tetragonal Rh-Pt compound RhPt2 in I4/mmm, tetragonal was studied in optB88-vdW, where its electronic density of states near the Fermi level (within about 0.4 eV) equals 1.602 states/eV per atom.
A nanosheet of monoclinic thallium rhenium bromide (Tl2ReBr6) in C2/m, monoclinic (2-layer slab) was studied in HSEsol (remark: not the ground state), where its largest atomic spin magnetic moment equals 2.206 μB.
The (11-20) facet of trigonal niobium tungsten aluminum nitride (NbW2AlN4) in P3m1, trigonal (4.5 Å thick film) was studied in r²SCAN+SOC, where its electron affinity χ equals 3.34 eV.
Within r²SCAN+rVV10, hexagonal lanthanum aluminum germanide (LaAl3Ge2) in P6_3/mmc, hexagonal is found to have an electronic density of states near the Fermi level (within about 0.4 eV) of 0.379 states/eV per atom.
Tl2Se5 in C2/m was studied in BEEF-vdW, where its CBM effective mass equals 0.18 m0.
Within LDA, tetragonal Ti-Nb-W-Al compound TiNbWAl in P4mm, tetragonal is found to have an electronic density of states near the Fermi level (within about 0.2 eV) of 0.572 states/eV per atom and an avg. Fermi velocity v_F of 2.708 10⁵ m/s.
Within HSEsol, the (100) facet of monoclinic Au-Cu compound Au3Cu7 in C2/m, monoclinic (19.9 Å thick film) is found to have an electronic density of states near the Fermi level (within about 0.2 eV) of 0.198 states/eV per atom.
Within r²SCAN+D3(BJ), the (100) facet of monoclinic Ti4Nb2CN5 in C2/m, monoclinic (13.6 Å thick film) (remark: doubtful: it includes the strain energy of another functional's geometry) is found to have a γ_surf of 3.21 J/m².
The (10-11) facet of rhombohedral rubidium hafnium chloride (Rb2HfCl6) in R-3, rhombohedral (11.6 Å thick film) was studied in HSE06, where its calculated band gap equals 5.56 eV.
Within SevenNet-0 (machine-learned potential), V5CoPt4 in P4/mmm is found to have a ΔH_f of -0.46 eV per atom.
Within HSE06, the (110) surface of NiAu4Cu5 in P4/mmm (7.9 Å film) is found to have a calculated band gap of 0.00 eV.
Within HSE06, C_P (site 1 of 3) in monoclinic In7N3P3As in Cm, monoclinic (1-in-6 replacement) (remark: doubtful: it includes the strain energy of another functional's geometry) is found to have a substitution energy E_sub of 3.38 eV.
The (100) facet of monoclinic V-Pd compound V5Pd in C2/m, monoclinic (17.7 Å thick film) was studied in r²SCAN, where its mean nearest-neighbour distance equals 2.492 Å, its film thickness (nucleus to nucleus) equals 16.35 Å and its separation of the closest pair of atoms equals 2.191 Å.
Within r²SCAN, V_Hf[0] (site 1 of 3) in orthorhombic Hf-Ga compound Hf5Ga6 in Cmmm, orthorhombic (44-atom host supercell) is found to have an electronic density of states near the Fermi level (within about 0.4 eV) of 0.471 states/eV per atom.
Within optB86b-vdW, Rb3RhH6 in Fm-3m is found to have a CBM effective mass of 0.54 m0.
Au_Ni in L10 NiFe (1-in-16 replacement) was studied in PBEsol+DMFT, where its largest long-lived d-shell local moment in the paramagnetic state equals 2.306 μB and its largest instantaneous d-shell magnetic moment equals 2.619 μB.